{"formula": "deposition of solid W from gaseous WF₆ and HCHO by WF₆ + 3 HCHO → W + 3 CO + 6 HF, with all other species gaseous", "xc": "ωB97M-V with measured sublimation enthalpies", "remark": "this method missed its lab check", "reaction enthalpy at 298 K [eV]": 1.86}
{"formula": "reaction Ni(iPr-amd)2(g) + 2 SiH2I2(g) → NiSi2(s) + 2 CH3CH(CH3)NCHCH3(g) + 2 C2H2(g) + 2 HCN(g) + 3 H2(g) + 4 HI(g)", "case": "iPr-amd: N,N'-diisopropylacetamidinate", "xc": "ωB97M-V with measured sublimation enthalpies and rev-vdW-DF2's formation energy of the solid", "remark": "this method missed its lab check", "reaction enthalpy at 298 K [eV]": 9.31}
{"formula": "reaction Ru(tmm)(CO)3(g) + 4 O3(g) → Ru(s) + 5 CO2(g) + 2 CO(g) + 3 H2O(g)", "case": "tmm: trimethylenemethane", "xc": "ωB97M-V with measured sublimation enthalpies", "remark": "this method missed its lab check", "reaction enthalpy at 298 K [eV]": -33.67}
{"formula": "the reaction MoF5(g) + 13 SiHCl3(g) → MoSi2(s) + 27/4 SiCl4(g) + 4 SiCl3F(g) + 1/4 SiF4(g) + 13/2 H2(g)", "xc": "ωB97M(2) with measured sublimation enthalpies and rev-vdW-DF2's formation energy of the solid", "remark": "the same calculation in ωB97M-V missed its lab check", "reaction enthalpy at 298 K [eV]": -8.36}